Calculated properties

amorphous InGaZnO4 (cooled at 270 K/ps), O atom (bonded to 1 In, 1 Ga and 1 Zn; 3.51 Å from the defect) at interstitial H (charge +1; as a hydroxyl; nearest metals In at 2.6 Å, In at 2.7 Å, In at 2.8 Å, Ga at 2.8 Å and Zn at 2.9 Å)
functional: LAK on r2SCAN geometries
remark: such values missed their lab check; a learned potential made the glass; includes a lasting rearrangement of the glass
C_Q (e²qQ/h) of ¹⁷O: 4.25 MHz

amorphous In-Ga-Zn oxide (In:Ga:Zn = 2:1:2), O atom (bonded to 2 In, 1 Ga and 1 Zn; 3.00 Å from the defect) at interstitial H (charge -1; as a hydroxyl; nearest metals Ga at 2.3 Å, In at 2.4 Å, Zn at 2.7 Å, In at 2.7 Å and Zn at 2.8 Å)
functional: HSE06 on r2SCAN geometries
remark: such values missed their lab check; a learned potential made the glass; it may ionize in a larger cell; metals trap two of the electrons, and in HSE06 such forms are almost never as stable as charge +1
C_Q (e²qQ/h) of ¹⁷O: -1.95 MHz